{"compound": "Mg2ZnO3", "space_group": "P-3m1, no. 164", "method": "strained cells' stresses (r2SCAN)", "longitudinal modulus CL as entered in AMSET [GPa]": 314}
{"compound": "ordered SnSe0.5S0.5", "space_group": "P21/c, no. 14", "system": "temperature: 600, bands: hse06, carriers: holes, doping: 19", "method": "strained cells' stresses (r2SCAN+rVV10)", "longitudinal modulus CL as entered in AMSET [GPa]": 58}
{"compound": "Ga2TeSe2", "space_group": "I41md, no. 109", "method": "strained cells' stresses (r2SCAN+rVV10)", "longitudinal modulus CL as entered in AMSET [GPa]": 55}
{"compound": "Cu2WSe4", "space_group": "I-42m", "method": "strained cells' stresses (r2SCAN+rVV10)", "longitudinal modulus CL as entered in AMSET [GPa]": 55}
{"compound": "HfGeTe4", "space_group": "Cmc21, no. 36", "method": "strained cells' stresses (r2SCAN+rVV10)", "longitudinal modulus CL as entered in AMSET [GPa]": 57}
{"compound": "Rb2Te3", "space_group": "Pnma, no. 62", "system": "temperature: 600, bands: hse06, carriers: electrons, doping: 19", "method": "strained cells' stresses (r2SCAN)", "longitudinal modulus CL as entered in AMSET [GPa]": 23}
{"compound": "Sr4BiAsO", "space_group": "I4mm", "method": "strained cells' stresses (r2SCAN+rVV10)", "longitudinal modulus CL as entered in AMSET [GPa]": 85}
{"compound": "PbBrCl", "space_group": "Pnma, no. 62", "method": "strained cells' stresses (r2SCAN+rVV10)", "longitudinal modulus CL as entered in AMSET [GPa]": 57}
{"compound": "ordered Ga0.5Al0.5N", "space_group": "P3m1, no. 156", "method": "strained cells' stresses (r2SCAN)", "longitudinal modulus CL as entered in AMSET [GPa]": 368}
{"compound": "ordered ZnSe0.75S0.25", "space_group": "I-42m, no. 121", "system": "temperature: 600, bands: hse06, carriers: holes, doping: 19", "method": "strained cells' stresses (r2SCAN+rVV10)", "longitudinal modulus CL as entered in AMSET [GPa]": 112}
{"compound": "K2GeSe3", "space_group": "P-1", "method": "strained cells' stresses (r2SCAN+rVV10)", "longitudinal modulus CL as entered in AMSET [GPa]": 30}
{"compound": "CdIn2S4", "space_group": "Fd-3m, no. 227", "method": "strained cells' stresses (r2SCAN+rVV10)", "longitudinal modulus CL as entered in AMSET [GPa]": 109}
{"compound": "Sn2Se3", "space_group": "Pnma, no. 62", "method": "strained cells' stresses (r2SCAN+rVV10)", "longitudinal modulus CL as entered in AMSET [GPa]": 48}
{"compound": "W3Se5S", "space_group": "C2/m, no. 12", "system": "temperature: 300, bands: hse06, carriers: holes, doping: 19", "method": "strained cells' stresses (r2SCAN+rVV10)", "longitudinal modulus CL as entered in AMSET [GPa]": 104}
{"compound": "ordered CuAlTe1.5Se0.5", "space_group": "C2, no. 5", "method": "strained cells' stresses (r2SCAN+rVV10)", "longitudinal modulus CL as entered in AMSET [GPa]": 99}
{"compound": "ordered Ba0.5Ca0.5Ga2O4", "space_group": "Imm2, no. 44", "system": "temperature: 300, carriers: electrons, doping: 19", "method": "DFT (r2SCAN)", "longitudinal modulus CL as entered in AMSET [GPa]": 151}